α-quartz SiO2(0001) with 9.7 geminal silanols per nm² after 9.7 OH per nm² were exchanged for Cl, one impact of a neutral 50 eV Ar atom, incident along the surface normal, on a trajectory passing 1.93 Å from the Cl atom 0.7 Å above the top and 0.54 Å from the O atom 1.4 Å below the top, substrate at 0 K / r2SCAN molecular dynamics (remark: the slab is thin for this impact; one trajectory, not a mean) / maximum depth d_max of Ar below the topmost host atom (negative above it): 3.75 Å
initially bare W(110) after adding 14.2 F per nm², one impact of a neutral 25 eV Ar atom, incident along the normal, aimed at a point 0.1 Å from the middle of the widest gap between the top atoms, on a line that passes 1.92 Å from F 1.6 Å above the top and 1.74 Å from F 1.2 Å above the top, slab at 0 K / r2SCAN molecular dynamics (remark: one trajectory, not a mean) / maximum depth d_max of Ar below the topmost host atom (negative above it): -1.17 Å / closest approach d_min of the incident particle to any F atom: 1.95 Å / closest approach d_min of the incident particle to any W atom: 1.66 Å / peak recoil kinetic energy of any single W atom in the slab: 5.95 eV / peak recoil kinetic energy of any single F atom in the slab: 2.08 eV
rearranged form of bare β-Si3N4(0001), one impact of a neutral 15 eV Ar atom, incident along the normal, on a line that passes 1.78 Å from N 0.8 Å below the top and 0.46 Å from Si 1.9 Å below the top, slab at 0 K / r2SCAN molecular dynamics (remark: one trajectory, not a mean) / maximum depth d_max of Ar below the topmost host atom (negative above it): 0.53 Å / closest approach d_min of the incident particle to any N atom: 2.09 Å / closest approach d_min of the incident particle to any Si atom: 1.74 Å / peak recoil kinetic energy of any single Si atom in the slab: 1.73 eV / peak recoil kinetic energy of any single N atom in the slab: 1.08 eV
TiN(111), with a full layer of NH in the places of the next N, one impact of a neutral 25 eV Ar atom, incident along the normal, on a line that passes 1.44 Å from H 1.0 Å above the top and 1.54 Å from H 1.0 Å above the top, slab at 0 K / r2SCAN molecular dynamics (remark: one trajectory, not a mean) / maximum depth d_max of Ar below the topmost host atom (negative above it): -0.18 Å / closest approach d_min of the incident particle to any H atom: 1.84 Å / closest approach d_min of the incident particle to any N atom: 1.93 Å / closest approach d_min of the incident particle to any Ti atom: 1.74 Å / peak recoil kinetic energy of any single Ti atom in the slab: 5.09 eV / peak recoil kinetic energy of any single N atom in the slab: 2.27 eV
monolayer of WSe2, one impact of a neutral 25 eV Ar atom, incident along the normal, on a line that passes 1.12 Å from Se at the top and 1.16 Å from W 1.7 Å below the top, slab at 0 K / r2SCAN molecular dynamics (remark: one trajectory, not a mean) / maximum depth d_max of Ar below the topmost host atom (negative above it): -0.55 Å / closest approach d_min of the incident particle to any Se atom: 1.74 Å / closest approach d_min of the incident particle to any W atom: 2.54 Å / peak recoil kinetic energy of any single Se atom in the slab: 5.79 eV / peak recoil kinetic energy of any single W atom in the slab: 4.22 eV